Calculated properties

## gaseous TaO(OMe), name: methoxooxotantalum
B2GP-PLYP-D3(BJ)//ωB97X-D3(BJ) results
remark: not checked against measurements
vertical ionization potential: 7.18 eV
IE_ad: 7.09 eV
EA_v: 0.77 eV
adiabatic electron affinity (AEA): 1.06 eV
VDE of the anion: 1.36 eV

## gaseous TiCl3(NCO), name: trichloro(isocyanato)titanium
r2SCAN-D4//ωB97X-D3(BJ) results
remark: not checked against measurements
vertical ionization potential: 10.82 eV
IE_ad: 10.74 eV
EA_v: 1.88 eV
adiabatic electron affinity (AEA): 2.44 eV
VDE of the anion: 2.84 eV

## gaseous RuOBr4, name: tetrabromooxoruthenium
ωB97M-V//ωB97X-D3(BJ) results
remark: not checked against measurements
vertical ionization potential: 9.80 eV
adiabatic IE with rearrangement upon ionization: 9.26 eV
adiabatic electron affinity (AEA): 4.54 eV

## gaseous TiCl3(O2CH), name: trichloro(formato)titanium
ωB97M-V//ωB97X-D3(BJ) results
remark: not checked against measurements
vertical ionization potential: 11.41 eV
adiabatic IE with rearrangement upon ionization: 10.61 eV
EA_v: 2.50 eV
adiabatic electron affinity (AEA): 3.07 eV
VDE of the anion: 3.54 eV

## gaseous SnH2Cl2, name: dichlorodihydridotin
r2SCAN-D4//ωB97X-D3(BJ) results
remark: not checked against measurements
vertical ionization potential: 10.71 eV
IE_ad: 10.44 eV
adiabatic electron affinity (AEA): 1.52 eV
VDE of the anion: 3.08 eV

## gaseous Hf(iPr)Cl3, name: trichloro(isopropyl)hafnium
B2GP-PLYP-D3(BJ)//ωB97X-D3(BJ) results
remark: not checked against measurements
vertical ionization potential: 9.35 eV
IE_ad: 8.55 eV
EA_v: 0.05 eV
adiabatic electron affinity (AEA): 0.68 eV
VDE of the anion: 1.72 eV

## gaseous Co(EtCp)H, name: (ethylcyclopentadienyl)hydridocobalt
r2SCAN-D4//ωB97X-D3(BJ) results
remark: not checked against measurements
vertical ionization potential: 7.82 eV
adiabatic IE with rearrangement upon ionization: 7.30 eV
EA_v: 1.01 eV
adiabatic electron affinity (AEA): 1.16 eV
VDE of the anion: 1.26 eV

## gaseous SiH(OMe)2, name: hydridodimethoxosilicon
B2GP-PLYP-D3(BJ)//ωB97X-D3(BJ) results
remark: not checked against measurements
vertical ionization potential: 7.64 eV
IE_ad: 6.26 eV
EA_v: 0.30 eV
adiabatic electron affinity (AEA): 1.15 eV
VDE of the anion: 1.90 eV